First-principles data

Task: estimate the mTASK result for Na2CdBr4 (space group Cmmm) (uniaxial strain ε = -1.5% along [001]).
Answer: conduction-band effective mass 0.72 m0

Q: What does HSE06+D3 give for AlPGeS (space group P3m1) (lattice fixed to that of AlPSiS)?
A: The bulk modulus B is 37 GPa.